DFT results

Q: What does PBEsol on HSE06 geometries give for a Ga-on-N antisite (Ga(N)) in hexagonal GaN (charge +3, spin 1/2, about Cs symmetry, nucleus: Ga with 4 N at 1.92 to 1.96 Å, 4.63 Å from the atom with the most spin, mean of 2 alike) (remark: this charge is never the stable one; the isotropic part lacks core polarization)?
A: The ⁶⁹Ga isotropic hyperfine coupling is 31.7 MHz and the axial hyperfine coupling constant b of ⁶⁹Ga (with A∥ = a + 2b) is 4.35 MHz.

Q: What does r2SCAN molecular dynamics give for the recoil ejection of SiF from the surface of F-terminated Si(100)-(2×1) (one F per dimer atom) (COM kick to SiF along the outward normal, E_recoil = 8.553 eV, 3 Si-Si bonds to slab, group's Si at depth 1.51 Å from topmost atom, A_cell = 1.18 nm², T = 0 K, one run)?
A: The local moment μ(SiF) (within atomic spheres, t = 101.93 fs) is 0.16 μ_B and the local moment μ(SiF) (within atomic spheres, t = 124.7 fs) is 0.20 μ_B.

Q: What does HSE06 on r2SCAN+rVV10 geometries give for Al-doped antipolar orthorhombic Pbca HfO2 with 6.25% Al on the cation sites and 1.56% charge-compensating O vacancies on the O sites (+2% biaxial strain relative to the polar phase's (111) plane, lowest-energy orientation for this phase, one Hf30Al2O63 SQS cell) (remark: not checked against measurements)?
A: The highest occupied level relative to that of the polar Pca2_1 film, aligned at the anions is 0.02 eV and the CBO with respect to the polar Pca21 film, aligned at the anions is 0.18 eV.

Q: What does r2SCAN+rVV10 give for tetragonal (P42/nmc) Hf0.5Zr0.5O2 with Al on 12.5% of the cation sites and compensating vacancies on 3.12% of the O sites (clamped to the polar phase's (111) plane at 0% biaxial strain, in its own lowest orientation, one quasi-random Hf14Zr14Al4O62 cell) (remark: not checked against measurements; the tetragonal cell is distorted, and is tetragonal only on average)?
A: The shortest lattice parameter of the pseudocubic cell is 5.024 Å, the second-longest pseudocubic lattice parameter is 5.061 Å and the longest pseudocubic lattice constant is 5.167 Å.

Task: estimate the r2SCAN+rVV10//rev-vdW-DF2 result for H loss from SiH4* to give SiH3* and H* on the Si-terminated (112) facet of tetragonal-phase MoSi2 already carrying 7.3 O adatoms per nm² (surface cell area 1.24 nm²) (remark: the same calculation in rev-vdW-DF2 missed its lab check on clean surfaces' barriers; the layer has a lower arrangement that the search missed; the surface itself rearranges; counts from the reactant's rearranged layer; may include a further rebuilding of the surface; it binds differently on the clean surface).
Answer: change in transition-state energy from the clean surface, with both energies relative to the gas 0.33 eV

Q: What does r2SCAN+rVV10 give for Ca-Ti co-doped wurtzite GaN with 16.7% Ca and 16.7% Ti on the cation sites ((0001) thin film under +2% biaxial strain, one quasirandom Ga32Ca8Ti8N48 supercell) (remark: not checked against measurements)?
A: The electromechanical coupling factor kt² is 7.8 %.

Q: What does DFT-r2SCAN give for an O atom (bonded to 3 In and 1 Zn at 1.93 to 2.18 Å) in amorphous InGaZnO4 (defect-free, quenched sample 8) (remark: such values missed their lab check; a learned potential made the glass)?
A: The C_Q (e²qQ/h) of ¹⁷O is 1.49 MHz and the electric field gradient asymmetry parameter is 0.55.

Q: What does scalar-relativistic r2SCAN give for an isolated neutral Cd–Ta atom pair (lowest state found, referenced to the free atoms) (remark: not checked against measurements)?
A: The interaction potential at an internuclear distance of 0.4 Å is 7840.8 eV, the interaction potential at an internuclear distance of 0.45 Å is 5407.8 eV, the interaction potential at an internuclear distance of 0.5 Å is 3821.6 eV, the interaction potential at an internuclear distance of 0.6 Å is 2062.4 eV, the interaction potential at an internuclear distance of 0.7 Å is 1179.6 eV and the interaction potential at an internuclear distance of 0.8 Å is 689.7 eV.

Task: estimate the DFT-r2SCAN result for a Mg–Si defect pair (Mg(Si)–Si(C)) in 4H-SiC (4H polytype, charge 0, C3v symmetry, local vibrational mode: the highest of 2, mostly of atoms other than the defect's Mg, 2-fold degenerate, in a phonon gap) (remark: its lab check passed, but had no case like this).
Answer: ν_harm 691 cm⁻¹ and harmonic frequency from the reduced set of displacements used to compare functionals 695 cm⁻¹

Q: What does transition-state theory on r2SCAN+rVV10 give for the reaction O-H* + Si3H8 → O-SiH(SiH3)2* + H2 on amorphous SiO2 with 4.1×10¹⁴ OH/cm² (surface cell area 1.45 nm², p = 10 Pa) (remark: not checked against measurements; one patch of a glass that a learned potential made; the slab has a lower form)?
A: The log₁₀ of the Arrhenius prefactor for desorption of the gaseous reaction product, in s⁻¹, at 250 °C is 12.1 and the log10 of the desorption rate constant of the gaseous product in s⁻¹ at 250 °C is 12.5.

Q: What does DFT-r2SCAN give for an extra Li atom in porous organosilicate glass (SiCOH) with two methyl groups to three Si (charge +1, Fermi level at mid-gap, mean over cells' lowest sites) (remark: not checked against measurements; the glass is a bond-switching model)?
A: The solution energy with respect to elemental bulk Li is -1.30 eV and the insertion energy relative to an isolated Li atom is -2.87 eV.

Q: What does r2SCAN on r2SCAN+rVV10 geometries give for a C atom (bonded to 3 H and C; one of 3 alike) of intact adsorbed AlEt3 on clean (100) surface of TiN (surface coverage 0.86 nm⁻²)?
A: The Bader charge on C in the ground state is -0.04 e and the peak-to-peak variation of the initial-state carbon 1s shift among like atoms is 0.27 eV.